DFT results

- Ge1 Nb2 Ni2 Si3 (P4mm, #99): PBEsol lowest optical phonon at the zone centre (negative if imaginary) 56.96 cm⁻¹
- Ag7 Al1 (I4/mmm, #139): EAM (force field) lowest optical phonon at the zone centre (negative if imaginary) 76.19 cm⁻¹
- C4F6 (R-3m), +3% biaxial strain in the (0001) plane, other dimensions held: r²SCAN+D3(BJ) lowest optical phonon at the zone centre (negative if imaginary) -38.82 cm⁻¹
- Mo1 Si4 W1 (P4/nmm, #129): MACE-MPA-0 (machine-learned potential) lowest optical phonon at the zone centre (negative if imaginary) 88.38 cm⁻¹
- Ta2NbIr3Ga3 (Amm2): PET-MAD-S 1.6 (machine-learned potential) lowest optical phonon at the zone centre (negative if imaginary) 66.68 cm⁻¹
- TiScBr6 (R-3): SevenNet-l3i5 (machine-learned potential) lowest optical phonon at the zone centre (negative if imaginary) 57.27 cm⁻¹
- Co1 Ga1 Ru1 Zr1 (F$\bar{4}$3m, #216): PET-OMat-S (machine-learned potential) lowest optical phonon at the zone centre (negative if imaginary) 181.3 cm⁻¹
- Ag6 Ti1 Y2 (P6/mmm, #191): PBEsol lowest optical phonon at the zone centre (negative if imaginary) 50.61 cm⁻¹
- C$_{5}$H$_{12}$N$_{2}$S (P2$_{1}$/c, #14), at 2 GPa: r²SCAN+D3(BJ) lowest optical phonon at the zone centre (negative if imaginary) 50.21 cm⁻¹
- Ru2As3Bi (Pm): PET-MAD-S 1.6 (machine-learned potential) lowest optical phonon at the zone centre (negative if imaginary) 83.91 cm⁻¹
- In3Al5Sb7As (R3m): PET-MAD-S 1.6+D3(BJ) (machine-learned potential) lowest optical phonon at the zone centre (negative if imaginary) 20.78 cm⁻¹
- Ca1 Ga1 Pb1 Pt2 (P4/nmm, #129): MACE-MPA-0 (machine-learned potential) lowest optical phonon at the zone centre (negative if imaginary) 22.45 cm⁻¹
- Ca1 In2 Rh1 (Cmcm, #63): SevenNet-l3i5 (machine-learned potential) lowest optical phonon at the zone centre (negative if imaginary) 63.77 cm⁻¹
- Hg3SnSe3Te (Amm2): MACE-MPA-0 (machine-learned potential) lowest optical phonon at the zone centre (negative if imaginary) -68.93 cm⁻¹
- C1 N2 Nb2 W2 (Imm2, #44): SevenNet-0 (machine-learned potential) lowest optical phonon at the zone centre (negative if imaginary) 62.37 cm⁻¹
- Ca8Pd (Fm-3m): PET-OMat-S (machine-learned potential) lowest optical phonon at the zone centre (negative if imaginary) 63.39 cm⁻¹
- C$_{6}$H$_{6}$N$_{2}$OS$_{2}$ (P2$_{1}$, #4), at 2 GPa: r²SCAN+D3(BJ) lowest optical phonon at the zone centre (negative if imaginary) 64.14 cm⁻¹
- Hf5 W4 (P$\bar{3}$m1, #164): PET-OMat-S (machine-learned potential) lowest optical phonon at the zone centre (negative if imaginary) 54.42 cm⁻¹
- LiNaSO4 (I-4): PBEsol lowest optical phonon at the zone centre (negative if imaginary) 107.0 cm⁻¹, mean electronic relative permittivity 2.135, long-wavelength refractive index (mean over directions) 1.461, birefringence (extraordinary less ordinary index) 0.004; vs lab value: LiNaSO4 (trigonal 3m, P31c): refractive index = 1.49 (in the basal plane)
- GaGeP (P3m1): PET-OMat-S (machine-learned potential) lowest optical phonon at the zone centre (negative if imaginary) 61.75 cm⁻¹
- Be1 Se1 Te1 Zn1 (Pmm2, #25), -2% biaxial strain in the (010) plane: r²SCAN lowest optical phonon at the zone centre (negative if imaginary) 84.83 cm⁻¹, mean electronic relative permittivity 6.778, long-wavelength refractive index (mean over directions) 2.603
- Cd5 Mg2 S5 Se2 (Cm, #8): PET-OMat-S (machine-learned potential) lowest optical phonon at the zone centre (negative if imaginary) 37.69 cm⁻¹
- PtNi2CuAl4 (P4mm): MACE-MPA-0 (machine-learned potential) lowest optical phonon at the zone centre (negative if imaginary) 65.22 cm⁻¹
- S4 Si1 Zn2 (I$\bar{4}$2d, #122): SevenNet-0 (machine-learned potential) lowest optical phonon at the zone centre (negative if imaginary) 59.05 cm⁻¹